wulfenite (lead(II) molybdate) (I4₁/a); r²SCAN; lattice constant a: 5.455 Å; lattice constant c: 12.07 Å; density: 6.792 g/cm³; mean distance to the nearest neighbour: 1.916 Å; shortest distance from Pb to its first shell of neighbours: 2.613 Å; longest distance from Pb to its first shell of neighbours: 2.639 Å [expt.: a = 5.435, c = 12.11 Å (wulfenite), density = 6950 kg/m³ (scheelite, 298 K)]
MgScInZn (Pmmm); GGA-PBEsol; density of states within about 0.2 eV of the Fermi level: 0.495 states/eV per atom; mean Fermi velocity: 6.230 10⁵ m/s; shear modulus (Hill average): 33.34 GPa; Young's modulus (Hill average): 85.73 GPa; Drude plasma energy (mean over directions): 5.407 eV; resistivity times mean free path, ρλ (mean over directions): 11.60 10⁻¹⁶ Ω m²
As4O2S2TeSe (Cm); DD-r2SCANH; calculated smallest direct gap: 1.693 eV
MnBeZn₂O₄ (I4̄2m), -0.8% uniaxial strain parallel to [110]; GGA-PBEsol (remark: without LO-TO splitting); highest zone-center phonon: 666 cm-1
Pd₆Cu₂AuZn₃ (Cmmm); AM05; density of states within about 0.4 eV of the Fermi level: 0.268 states/eV per atom
Zr₂TiNi (P4/mmm); EAM (force field); volume: 17.9 Å³/atom
Fe₅Al₄Si (P4/mmm), (110) in-plane biaxial strain of -1.5%; HSE (remark: doubtful: it relaxed to a cell whose proportions differ from the given one's by over 8%); calculated band gap: 0.00 eV
NaCl-type strontium selenide, (001) in-plane biaxial strain of -3.6%; HSE; calculated smallest direct gap: 3.549 eV [expt.: unstrained SrSe (NaCl type, Fm-3m): smallest direct gap = 4.47 eV (single crystal, 2 K, direct gap at X point)]
Sn₃Si₂ (I4₁/amd); HISS (remark: doubtful); calculated smallest direct gap: 0.513 eV
monoclinic tungsten diphosphide; GGA-PBEsol; formation energy: -0.47 eV/atom
chalcostibite copper antimony disulfide; BEEF-vdW; calculated band gap: 0.83 eV [expt.: optical gap = 1.5 eV (surface oxidised to antimony oxide, optical measurements)]
VP (I41md); r²SCAN; density: 5.163 g/cm³; mean distance to the nearest neighbour: 2.376 Å; lattice constant a: 3.156 Å; lattice constant c: 10.58 Å; shortest distance from V to another atom: 2.376 Å [expt.: VP (hexagonal, P63/mmc): density = 5 g/cm³ (theoretical density)]
Sn₄GeSe₅ (R3̄m); PBE0; volume: 26.2 Å³/atom
Sn7Si (R3m); AM05 (remark: doubtful: it includes the strain energy of another functional's geometry); formation energy: 0.06 eV/atom
Cu₂CdSiTe₃Se (Cm); r2SCAN+rVV10 (remark: doubtful); electron effective mass: 0.10 m_e
SO₃ (sulphur trioxide) (P2₁/c); r2SCAN+D3(BJ) (remark: without LO-TO splitting); highest zone-center phonon: 1527 cm-1